Compound, Symmetry, System, Functional, Remark, ⁹¹Zr isotropic hyperfine coupling constant [MHz]
baddeleyite (zirconium(IV) oxide), -, "C–vacancy complex (C_O–V_O), charge +1, spin 1/2, on the O site with 4 Zr at a mean 2.21 Å and the O site with 3 Zr at a mean 2.09 Å, about C1 symmetry, nucleus: Zr with 5 O at 2.05 to 2.18 Å and 1 C at 2.18 Å, 2.18 Å from the atom with the most spin", DD-PBE0 on HSE06 geometries, this charge is never the stable one; the isotropic part is numerically unsure by about 3 MHz; the isotropic part lacks core polarization, -15.2
HfZrO4, Pc, "interstitial H, polar orthorhombic phase, Hf and Zr in alternate (001) planes, charge 0, spin 1/2, about C1 symmetry, nucleus: Zr with 7 O at 2.10 to 2.29 Å and 1 H at 2.56 Å, with the most spin", PBEsol on HSE06 geometries, "hardly checked against measurements for such a metal; this charge is never the stable one; much of the isotropic part may be the PAW potential's error; the isotropic part is numerically unsure by about 3 MHz; the orbital term is left out, and may be large; the isotropic part lacks core polarization", 29.9